Computed values

Task: estimate the r2SCAN+rVV10 result for NbOF3 in Aem2, #39 (for T = 300 K).
Answer: median free path (heat carriers) 5.8 nm, median speed (heat carriers) 3.2 km/s and median lifetime (heat carriers) 1.7 ps